When TlPbTa3TeO10F2 in #19 is calculated with DFT (r2SCAN), the ρ is 7.58 g/cc, the E_compound − E_competing phases is 44 meV per atom and the cohesive energy (E_coh) is 5.85 eV/atom.
We ran DFT-PBEsol on TiVB2 in Amm2 and found that its line resistivity at 8 nm linewidth and 300 K (square cross-section) is 13.5 μΩ-cm.